First-principles data

Sc2ON (#141) by GGA-PBEsol => net spin moment 0.00 μ_B/atom
Ba2NpS6 (I-4m2) by r²SCAN (remark: the magnetic order is undecided) => largest atom-resolved magnetic moment 2.94 Bohr magnetons, magnetic polarization J 0.15 T, energy gain of the FM state over the most stable alternative spin configuration 0.0 meV per magnetic atom
Hf2NaCO2 (#164) by r²SCAN => volume 12.2 Å³/atom
GaNaTeSe (#9) by r²SCAN+rVV10 => net spin moment 0.00 μ_B/atom
BiTlCs2I6 (#148) by HSE06 => calculated energy band gap 2.11 eV
TaNb6Bi (Pm-3) by PBEsol with the coupling to phonons => Sommerfeld coefficient 11.39 mJ/(mol K²)
AlLiS2 (#166) by HSE06 => calculated energy band gap 3.49 eV
marcasite-type NiAs2 by GGA-PBEsol => smallest principal value of the phonon-limited resistivity tensor at 300 K 14.60 micro-ohm cm, electrical resistivity anisotropy ratio (max/min) 1.24, phonon contribution to the electrical resistivity at 77 K (Ziman formula) 2.28 micro-ohm cm, temperature coefficient of resistivity (TCR) due to electron-phonon scattering at 300 K 0.37 % per K, Drude transport lifetime τtr at T = 300 K 15.2 fs, Drude plasma frequency ωp from PBEsol 4.49 eV